{"formula": "NpCeRb₂S₄", "sg": "P2/m", "xc": "r2SCAN+rVV10", "energy above hull [meV/atom]": 0.0, "cohesive energy [eV/atom]": 4.93, "density [g/cm³]": 4.82}
{"formula": "CoRu2O6", "sg": "Cmmm", "xc": "r2SCAN+U", "mean Bader charge (Co) [e]": 1.63, "mean Bader charge (Ru) [e]": 2.09, "mean Bader charge (O) [e]": -0.97}
{"formula": "CoW₃P₆O₂₄", "sg": "R3", "xc": "r2SCAN+U", "electron mass (in the ab plane) [m_e]": 3.5, "electron mass (along c) [m_e]": 3.2}
{"formula": "magnesium thiochromite", "sg": "P-3m1", "xc": "r2SCAN+rVV10 shifted to the HSE06 gap", "refractive index at 589 nm (across c)": 3.26, "refractive index at 589 nm (along c)": 3.04}